First-principles data

| crystal | case | method | remark | zinc-67 quadrupolar coupling C_Q [MHz] | asymmetry parameter of the nuclear quadrupole interaction |
|---|---|---|---|---|---|
| amorphous InGaZnO4 (a-InGaZnO4) | Zn atom (bonded to 5 O; 3.84 Å from the defect) at an O vacancy (charge +2; the missing O was bonded to 3 In and 1 Ga; nearest metals Ga at 2.1 Å, In at 2.3 Å, In at 2.4 Å, In at 2.5 Å and Zn at 3.1 Å) | DFT (r2SCAN) | such values missed their lab check; a learned potential made the glass; includes a lasting rearrangement of the glass | 25.1 | 0.63 |